| formula | symmetry | functional | plasma frequency ωp of the free electrons [eV] |
|---|---|---|---|
| ZrNbSn | I4/mmm, No. 139 | r²SCAN, from the optical spectrum | 3.84 |